DFT results

According to DFT-r2SCAN, an In atom (bonded to 6 O; to 7 O without the defect; 2.38 Å from the defect) at an O vacancy (charge 0; the missing O was bonded to 2 In and 2 Ga; nearest metals Ga at 1.6 Å, In at 2.1 Å, Ga at 2.2 Å, In at 2.4 Å and Ga at 3.4 Å) in non-crystalline In-Ga oxide of metal composition In:Ga = 2:1 (remark: such values missed their lab check, which had only other elements; a learned potential made the glass; the structure isn't a minimum in HSE06) has a quadrupole coupling constant C_Q of ¹¹⁵In of -277 MHz and an asymmetry parameter η of the electric field gradient tensor of 0.19.
At the LAK on r2SCAN geometries level, an In atom (bonded to 4 O; 3.07 Å from the defect) at interstitial H (charge +1; as a hydroxyl; nearest metals In at 2.6 Å, In at 2.7 Å, In at 2.8 Å, In at 2.9 Å and In at 3.1 Å) in amorphous In-Zn oxide (In:Zn = 5:1) (remark: such values missed their lab check, which had only other elements; a learned potential made the glass) shows a quadrupole coupling constant C_Q of ¹¹⁵In of 195 MHz.